Calculated properties

| Formula | Symmetry | System | Method | Remark | Result |
|---|---|---|---|---|---|
| S5Sb2Sr2 | Ima2, #46 | 121Sb Mössbauer spectrum | r2SCAN+rVV10 | - | mean isomer shift δ with respect to InSb -5.18 mm/s |
| cubic Laves phase CaPt2 | - | - | DFT (r2SCAN) | metallic, and in good metals electrons carry most of the heat | electronic thermal conductivity from the Wiedemann–Franz law at 300 K 30 W/(m·K); K/μ 2.31; longitudinal speed of sound 4.28 km s⁻¹; transverse elastic wave velocity vt 2.25 km s⁻¹; average acoustic velocity 2.51 km s⁻¹; Debye temperature TD 282 K; minimum lattice thermal conductivity 0.69 W/(m·K) |
| In4Rh5V | P4/mmm, #123 | - | DFT (r2SCAN) | - | mean atomic volume 16.0 A^3/atom |
| barium zincate (BaZnO2) | R-3m, #166 | - | DFT (r2SCAN) | - | abs(CQ) for Zn 63.1 MHz; frequency of the uppermost Zn NQR line 18.9 MHz; EFG Vzz (O) 7.56 ×10²¹ V/m²; EFG asymmetry (O) 0.00; abs(CQ) for O 4.68 MHz; frequency of the uppermost O NQR line 1.40 MHz |
| Na3Gd(BO3)2 | P21/c | - | DFT (r2SCAN) | - | EFG Vzz (Gd) -6.57 ×10²¹ V/m²; EFG asymmetry (Gd) 0.47; abs(CQ) for Gd 202 MHz; frequency of the uppermost Gd NQR line 105 MHz |
| As2AuPd8 | C2/m, #12 | - | DFT (r2SCAN) | - | ρ × λ (worst axis) 18.1 ×10⁻¹⁶ Ω m² |
| La2RhGe3 | P6/mmm | - | DFT (r2SCAN) | - | G-modulus 51.9 GPa; elastic modulus (E) 130 GPa; Poisson's ratio (μ) 0.25; theoretical density 7.24 g/cm³; bulk modulus B 85.9 GPa; universal anisotropy index (5G_V/GR + KV/KR − 6) 0.19 |
| Cs2SnTe3 | P-1, #2 | - | r2SCAN+rVV10 | - | calculated VBM–CBM gap 1.37 eV |
| CrCoIr6 | P4/mmm | - | DFT (r2SCAN) | - | ⟨V_Bader⟩(Cr) 8.7 Å³; ⟨V_Bader⟩(Co) 9.3 Å³; ⟨V_Bader⟩(Ir) 15.2 Å³ |
| copper gallium telluride (CuGaTe2) | R3m, #160 | - | r2SCAN+rVV10 | - | number of electrons in occupied 3d states per Cu atom 9.8; mean energy of the filled copper 3d states measured from the Fermi level -2.72 eV; number of electrons in occupied 4s states per Ga atom 1.2; mean energy of the filled gallium 4s states measured from the Fermi level -7.73 eV; number of electrons in occupied 4p states per Ga atom 1.8; number of electrons in occupied 5s states per Te atom 1.7 |
| C12H2F8N2 | P21/c | - | r2SCAN+rVV10 | - | effective mass of electrons 1.70 m0 |
| Cl6KLi2V | R-3, #148 | - | r2SCAN+U+rVV10 | - | m* of holes parallel to the (001) plane 3.6 m0 |
| C7H9NO3 | P212121, #19 | - | r2SCAN+rVV10 | - | effective mass of electrons 32.00 m0 |
| LaMgPt4Al2 | R-3m | - | DFT (r2SCAN) | - | formation energy -1.09 eV/atom |
| Be3O4Zn | I-42m, #121 | - | DFT (r2SCAN) | - | effective mass of electrons 0.46 m0 |
| AuCu3Ge4La2 | P-4m2, #115 | - | DFT (r2SCAN) | - | real relative permittivity (n² − k²) at 633 nm 3.0; optical dielectric constant (imaginary part, 633 nm) 20 |
| Ir2CuB | Cmcm | - | DFT (r2SCAN) | - | electronic density of states N(EF) with SO coupling 0.61 per eV per atom; binding energy per atom relative to free atoms (SOC included) 5.84 eV/atom |
| O6SbScZn2 | R3, #146 | - | DFT (r2SCAN) | - | K/μ 2.25; longitudinal speed of sound 7.14 km s⁻¹; transverse elastic wave velocity vt 3.77 km s⁻¹; average acoustic velocity 4.22 km s⁻¹; Debye temperature TD 563 K; minimum lattice thermal conductivity 1.6 W/(m·K) |
| Au2BiMg | P4/mmm, #123 | - | DFT (r2SCAN) | - | density of states at the Fermi level 0.31 per eV per atom |
| Pt2Ag5Au5 | C2/m | - | DFT (r2SCAN) | - | shortest Ag–Au bond length 2.82 Å; first-neighbor distance r(Ag–Ag) 2.83 Å; shortest Pt–Au bond length 2.83 Å |
| Ag2AuZn2 | C2/m, #12 | - | DFT (r2SCAN) | - | mean atomic volume 16.0 A^3/atom |
| AsMg23Y6 | Fm-3m, #225 | - | DFT (r2SCAN) | - | ⟨V_Bader⟩(Y) 21.4 Å³; ⟨V_Bader⟩(Mg) 24.6 Å³; ⟨V_Bader⟩(As) 35.2 Å³ |
| Al12Mg16Ta | I-43m, #217 | - | DFT (r2SCAN) | - | absorptive part of the interband relative permittivity at 0.5 eV 169; absorptive part of the interband relative permittivity at 0.75 eV 106; absorptive part of the interband relative permittivity at 1 eV 64; absorptive part of the interband relative permittivity at 1.25 eV 70; absorptive part of the interband relative permittivity at 1.5 eV 56; absorptive part of the interband relative permittivity at 2 eV 33 |
| C4H12N6O3 | P-1, #2 | - | r2SCAN+rVV10 | - | stiffness matrix element C11 20.3 GPa; stiffness matrix element C12 9.7 GPa; stiffness matrix element C13 11.3 GPa; stiffness matrix element C22 28.0 GPa; stiffness matrix element C23 11.6 GPa; stiffness matrix element C33 23.6 GPa |